When the (10-10) facet of CeCuPb (space group #194) (half a plane of Ce termination above CuPb) is calculated with r2SCAN, the surface energy is 1.17 J m⁻².